First-principles data

PET-OMat-S (machine-learned potential) predicts that ordered AlP₀.₂₅As₀.₅Sb₀.₂₅ [R3m] has a formation energy of -0.4 eV/atom.